crystal  symmetry  system  observed  method  remark  result
Ni3Mo  Pmmn, #59  -  -  PBEsol+DMFT  -  maximum PM-phase persistent d-shell moment 0.156 μ_B; max. instantaneous d moment 1.788 μ_B; quasiparticle mass enhancement 1/Z 1.335
SnZnCu2S2Se2  P1, #1  -  -  r²SCAN  -  electron effective mass m* 0.08 m₀
SnC  P3m1, #156  -  -  GGA-PBEsol  doubtful  static dielectric constant κ 14.0
In3Pd2Ni  P3m1, #156  -  -  SevenNet-l3i5 (machine-learned potential)  -  average volume per atom 19.5 Å³/atom
Zr2LaCd3  P4/mmm, #123  -  -  r2SCAN+rVV10  -  N(E) within ~0.2 eV of EF 0.920 states/eV per atom
MnOs6Al5  Cmmm  on the lattice of MnFe6Al5  -  GGA-PBEsol  -  optical reflectivity at a wavelength of 589 nm 48.52 %; n(589 nm) 3.089; imaginary part of the refractive index at 589 nm 2.698; n(193 nm) 1.724; imaginary part of the refractive index at 193 nm 2.177
InPtCu7  Imm2, #44  -  -  r²SCAN  -  N(E) within ~0.2 eV of EF 0.304 states/eV per atom
CrNb3C2N2  P3m1, #156  -  -  MS-B86bl  doubtful: it includes the strain energy of another functional's geometry  formation energy -0.53 eV per atom
TlRhNbLi  F-43m, #216  -  -  r²SCAN  -  average volume per atom 16.1 Å³/atom
Al2Rh2Y  I4/mmm, #139  -  -  r²SCAN  -  average volume per atom 17.7 Å³/atom
Ni2Au3Sr  P6/mmm, #191  -  -  HSE06  -  computed E_gap 0.00 eV
C2HgN2O2  Cmce, #64  -  formation enthalpy = 267.8 kJ/mol (fulminate)  mBEEF  doubtful: it includes the strain energy of another functional's geometry  formation energy 0.37 eV per atom
GdNiSi  I41md  -  -  r²SCAN  -  average volume per atom 18.4 Å³/atom
VMo2Te4  P-1, #2  -  -  GGA-PBEsol  -  ρ 8.355 g/cm³; mean nearest-neighbour (NN) spacing 2.677 Å; lattice parameter a 6.900 Å; cell length b 7.345 Å; c-axis length 7.492 Å; mean distance between the molybdenum site and the 6 closest atoms 2.757 Å
TaAu6Sb  P4/mmm  -  -  HSE06  -  computed E_gap 0.00 eV
Pt2Fe2Zr4SbAs3  C2, #5  under biaxial strain of -4.5% in the (100) plane  -  GGA-PBEsol  -  computed min. direct gap 1.359 eV